Calculated properties

At the HSE06-D3(BJ) on r2SCAN+rVV10 geometries level, a parallel bilayer of boron phosphide on WS2 in AbA Ca stacking (sites lettered from the bottom, anions in capitals, strained to a common lattice) (remark: not checked against measurements; sensitive to the layer spacing, which this method didn't relax) shows an energy relative to AbA Bc stacking of 52.92 meV per unit cell.
According to optB86b-vdW, a parallel bilayer of boron phosphide on MoS2 midway between AbA Bc and AbA Ca stacking (sites lettered from the bottom, anions in capitals, strained to a common lattice) (remark: not checked against measurements; sensitive to the choice of valence shells) has an energy relative to AbA Bc stacking of 26.67 meV per unit cell and a vertical distance between the nearest atomic planes of adjacent layers of 3.440 Å.